Calculated properties

| Compound | Case | Method | Remark | Initial-state O 1s binding-energy shift (relative to its element's mean in the defect-free film) [eV] | Initial-state O 1s binding-energy shift (relative to the same atom without the defect) [eV] |
|---|---|---|---|---|---|
| a-InZnO (In:Zn = 1:1) | O atom (bonded to 3 In and 1 Zn; 3.81 Å from the defect) at interstitial H (charge -1; as H on metal; nearest metals In at 1.9 Å, In at 2.0 Å, In at 2.6 Å, In at 3.2 Å and In at 3.5 Å) | r2SCAN | not checked against measurements; a learned potential made the glass; usually not the lowest form at this charge; without the cell's charged background, about 0.2 eV higher per unit of positive charge; with the core hole its sign may differ | 0.22 | -0.12 |
| amorphous In-Ga-Zn oxide (In:Ga:Zn = 1:4:1) | O atom (bonded to 1 In and 2 Ga; 3.32 Å from the defect) at interstitial H (charge -1; as a hydroxyl; nearest metals Ga at 2.2 Å, Ga at 2.7 Å, Ga at 2.7 Å, Ga at 2.8 Å and In at 3.0 Å) | r2SCAN | not checked against measurements; a learned potential made the glass; metals trap two of the electrons, and in HSE06 such forms are almost never as stable as charge +1; includes a lasting rearrangement of the glass; without the cell's charged background, about 0.2 eV higher per unit of positive charge; with the core hole its sign may differ | -0.86 | -0.15 |
| amorphous InGaZnO4 | O atom (bonded to 2 In, 1 Ga and 1 Zn; 3.20 Å from the defect) at an O vacancy holding one H (charge -1; as H on metal; the missing O was bonded to 1 Ga and 3 Zn; nearest metals Zn at 1.6 Å, Zn at 1.8 Å, Ga at 1.9 Å, Zn at 2.0 Å and In at 3.4 Å) | r2SCAN | not checked against measurements; a learned potential made the glass; metals trap two of the electrons, and in HSE06 such forms are almost never as stable as charge +1; without the cell's charged background, about 0.2 eV higher per unit of positive charge; with the core hole its sign may differ | -0.31 | 0.02 |
| amorphous mixed oxide of indium, gallium and zinc in the atomic proportions 3:2:1 | O atom (bonded to 2 In, 1 Ga and 1 Zn; 3.54 Å from the defect) at an O vacancy (charge 0; the missing O was bonded to 2 In, 1 Ga and 1 Zn; nearest metals In at 1.7 Å, Ga at 1.8 Å, Zn at 2.2 Å, In at 2.4 Å and In at 3.4 Å) | r2SCAN | not checked against measurements; a learned potential made the glass; with the core hole its sign may differ | -0.03 | 0.05 |